formula  case  theory  remark  energy of the transition state relative to the gas-phase reactant [eV]
the reaction Rh(EtCp)(chd)* → Rh(cyclo[CH2CHCHCHCHCH])(EtCp)* + H* on Rh(211) precovered with 11.2 H per nm²  1.78 nm² cell, chd: 1,3-cyclohexadiene  RPBE//rev-vdW-DF2  the barrier may be far too high, as the path may not begin at the reactant's lowest pose; only an estimate, as no saddle converged; further bonds break past the saddle  1.55
surface reaction O2(ad) → 2 O(ad) on Ir(111) with coadsorbed cyclopentadienyl at 1.9 nm⁻²  surface cell area 1.61 nm²  r2SCAN+rVV10//rev-vdW-DF2  the same calculation in rev-vdW-DF2 missed its lab check on clean surfaces' barriers; the layer has a lower arrangement that the search missed; any barrier to entering the layer is left out  -1.49
the reaction H2O2* → OOH* + H* on Mo(110) precovered with 2.9 (CH3)3CN per nm²  1.75 nm² cell  r2SCAN+rVV10//rev-vdW-DF2  the same calculation in rev-vdW-DF2 missed its lab check on clean surfaces' barriers; only an estimate, as no saddle converged; a reactant or product has no intact minimum  -1.02
reaction Ru(tmm)(CO)3* → Ru(tmm)(CO)2* + CO* on Ru(0001) precovered with 7.5 CO per nm²  1.59 nm² cell, tmm: trimethylenemethane  RPBE//rev-vdW-DF2  an earlier saddle may be higher  1.48